Calculated properties

Within GGA-PBEsol, neutral Vac(In) in tetragonal In₂PBi (#122) (32-atom cell, μi = μi(pure element)) (remark: doubtful) is found to have a formation energy E_f of 2.13 eV. Within PET-OMAD-S (machine-learned potential), Ba(Ca) in orthorhombic Ca₂Rh₄InGa₃ intermetallic (#21) (1/6 substitution) is found to have a substitutional energy of 0.60 eV. Within PET-OMAD-S (machine-learned potential), MgZnPb4Sn4Te10 (Pm) is found to have a B0 of 42 GPa. TlGaO2 (Ima2) was studied in LDA, where its electron effective mass m* equals 0.52 m0.